Computed values

When layered hexagonal (held flat) Al0.67Sc0.33N with In on 12.5% of the cation sites (stress-free, one quasi-random Al26Sc16In6N48 cell) is calculated with DFT-PBEsol (remark: not checked against measurements), the lattice constant a is 3.486 Å and the lattice constant c is 4.368 Å.

When the gas-phase reaction WCl5 + SiH4 → WHCl4 + SiH3Cl is calculated with PBE0-D3(BJ) (remark: spin-orbit coupling is treated only roughly), the magnitude of the transition state's imaginary frequency is 186 cm-1, the Si-H distance in the transition state (breaking bond) is 1.727 Å, the W-Cl distance in the transition state (breaking bond) is 2.484 Å, the W-H distance in the transition state (forming bond) is 1.785 Å and the Cl-Si distance in the transition state (forming bond) is 2.374 Å.

When V_O with added N near the a-HfO2/a-In3GaZn2O8 interface (in the amorphous In3GaZn2O8, 2.9 Å away from interface 1) is calculated with DFT (r2SCAN) (remark: one site in one model; shallow levels aren't counted; includes a wider rearrangement of the stack; its depth differs with its charge), the stable charge with the Fermi level at the VBM of amorphous In3GaZn2O8 is 4 e and the stable charge with the Fermi level at the CBM of amorphous In3GaZn2O8 is -1 e.

We ran DFT (r2SCAN) on an O atom (bonded to 1 In, 1 Ga and 1 Zn; 3.15 Å from the defect) at an O vacancy holding two H (charge +2; as one H on metal and a hydroxyl; the missing O was bonded to 2 In and 2 Zn; nearest metals In at 2.0 Å, Zn at 2.2 Å, In at 2.4 Å, Zn at 2.7 Å and Zn at 3.1 Å) in amorphous phase of In-Ga-Zn-O with 3:1:1 cation stoichiometry (remark: not checked against measurements; a learned potential made the glass; without the cell's charged background, about 0.2 eV higher per unit of positive charge; with the core hole its sign may differ) and found that its initial-state O 1s binding-energy shift (relative to its element's mean in the defect-free film) is 0.46 eV and its initial-state O 1s binding-energy shift (relative to the same atom without the defect) is 0.22 eV.

We ran PBE0-D3(BJ)//ωB97X-D3(BJ) on the electron-impact fragmentation of SiHFClBr gas into the cation SiHFCl⁺ and the atomic anion Br⁻ (remark: not checked against measurements) and found that its thermochemical threshold energy at 0 K is 8.91 eV.

We ran r2SCAN+rVV10 on the reaction [C4H9S]* + HfI4 → I* + [C4H9S]HfI3 at a full inhibitor layer of butanethiol (bound by BuSH + OH* → C4H9S* + H2O; 3.3 per nm²), less one molecule per cell, on amorphous HfO2 with 6.7 OH per nm² (1.19 nm² cell) (remark: not checked against measurements; from a constrained structure, not a true saddle; one patch of a glass that a learned potential made) and found that its transition-state energy (relative to the separated reactants) is -1.46 eV and its activation barrier (from the adsorbed state) is 0.13 eV.

We ran DFT (r2SCAN) on wurtzite AlN with Hf on 8.33% of the cation sites and C on 8.33% of the anion sites (stress-free, one quasi-random Al44Hf4C4N44 cell, uniform polarization reversal through the layered hexagonal structure) (remark: the same calculation in r2SCAN+rVV10 missed its lab check; real films switch at far lower fields) and found that its intrinsic coercive field from the path's steepest slope (forward) is 26.8 MV/cm and its intrinsic coercive field from the path's steepest slope (backward) is 24.2 MV/cm.

When the gas-phase reaction Hf(NMe2)2 → Hf(NMe2) + NMe2 is calculated with ωB97M(2)//PBE0-D3(BJ) (remark: not checked against measurements), the bond dissociation enthalpy at 298 K is 402.4 kJ/mol.

We ran transition-state theory on optB88-vdW//r2SCAN+rVV10 on the reaction Hf(NO3)4 → HfN4O12* (with its ring open) at a full inhibitor layer of bis(dimethylamino)dimethylsilane (bound by SiMe2(NMe2)2 → SiC6H17N2* + ½ H2; 1.9 per nm²), less one molecule per cell, on bare ruthenium(0001) (1.57 nm² supercell, gas pressure 10 Pa) (remark: not checked against measurements; an upper limit; other bonds change too; with estimated vibrations) and found that its log10 of the net rate per site in s⁻¹, ignoring competing reactions (150 °C) is 4.1, its log10 of the net rate per site in s⁻¹, ignoring competing reactions (250 °C) is 4.0 and its log10 of the net rate per site in s⁻¹, ignoring competing reactions (350 °C) is 4.0.

When orthorhombic Zn2La in Imma (structure optimized with r2SCAN, axes chosen so that b > c > a) is calculated with HSE06 + Boltzmann transport with a constant mean free path (remark: not checked against measurements), the transverse orbital magnetoresistance Δρ/ρ (averaged over three axes, with field times mean free path at 100 T nm) is 2.4 %, the transverse orbital magnetoresistance Δρ/ρ (averaged over three axes, with field times mean free path at 1000 T nm) is 54 %, the longitudinal orbital magnetoresistance Δρ/ρ (averaged over three axes, with field times mean free path at 100 T nm) is 1.3 % and the longitudinal orbital magnetoresistance Δρ/ρ (averaged over three axes, with field times mean free path at 1000 T nm) is 27 %.

We ran rev-vdW-DF2 on SiI4 adsorbed on the Si-terminated Mo5Si3(110) surface and found that its shortest bond from adsorbate Si to surface Si is 2.60 Å, its shortest bond from adsorbate I to surface Mo is 2.81 Å and its longest I-Si bond length within the adsorbate is 2.80 Å.

When a Ga atom (bonded to 5 O; 3.49 Å from the defect) at interstitial H (charge -1; as a hydroxyl; nearest metals Zn at 2.2 Å, Zn at 2.3 Å, Ga at 2.4 Å, In at 2.7 Å and In at 3.0 Å) in amorphous InGaZnO4 is calculated with LAK on r2SCAN geometries (remark: such values missed their lab check; a learned potential made the glass; it may ionize in a larger cell; metals trap two of the electrons, and in HSE06 such forms are almost never as stable as charge +1; includes a lasting rearrangement of the glass), the quadrupole coupling C_Q of ⁷¹Ga is 15.6 MHz.

We ran RPBE//rev-vdW-DF2 on the reaction AlCl2F* → AlCl2* + F* on Al-terminated Al3Ti(110) (remark: this method puts whole depositions too far uphill) and found that its reaction energy (each species adsorbed separately) is 0.40 eV.

We ran PBEsol ΔSCF on r2SCAN+rVV10 geometries on a surface Ir atom (bonded to H and 9 Ir; level with the adsorbate-free surface's top heavy atom; one of 4 alike) beside reacted AsH3 (split into As (on Ir) and 3 × H (on Ir)) on bare Ir(111) (coverage 0.98 per nm²) (remark: its lab check passed, but had no case like this; other products may be lower) and found that its core-level Ir 4f7/2 binding energy (from the Fermi level, calibrated to one measured line) is 60.37 eV and its core-level Ir 4f7/2 binding-energy shift (relative to the substrate's own line) is -0.44 eV.

When the conversion of H3PO4 and SiH2(SiH3)2 to P(O)(OH)2(OSiH(SiH3)2) and H2 in aqueous medium (in pure water, 1 M undissociated molecules, continuum solvation only) is calculated with ωB97M-V/C-PCM//B3LYP-D4 (remark: checked against only a few measurements), the Gibbs energy of reaction at 25 °C is -44.3 kJ/mol.

We ran DD-PBE0 on N on O's site in amorphous In-Ga-Zn oxide (In:Ga:Zn = 1:3:2) (at an O site originally bonded to Ga at 1.85 Å, In at 2.09 Å, In at 2.09 Å) (remark: a learned potential made the glass; not checked against measurements, and a related check on crystals missed; a single hole may be bound too weakly; one site in one model) and found that its effective correlation energy U is -0.06 eV.